1. tetragonal HLiO (P4/nmm, no. 129): r2SCAN+rVV10 magnetization M 0.00 μB per atom